| crystal | system | theory | length of the Al–C bond that is cleaved in the reaction [Å] | Mayer bond order of the Al–C bond broken in the reaction | length of the Si–O bond that is cleaved in the reaction [Å] | Mayer bond order of the Si–O bond broken in the reaction | separation of the aluminum and oxygen atoms between which the reaction forms a bond [Å] | Mayer bond order (MBO) of the Al–O bond created during the reaction |
|---|---|---|---|---|---|---|---|---|
| precomplex for the vapor-phase addition of Al(CH3)3 to cyclic OSiH2OSiH2OSiH2 forming Al(OSiH2OSiH2OSiH2CH3)(CH3)2 | singlet; second reactant: a molecular model of a siloxane ring of three Si; surface modeled: silica | ωB97X-D3(BJ) | 1.98 | 1.00 | 1.68 | 0.93 | 2.03 | 0.35 |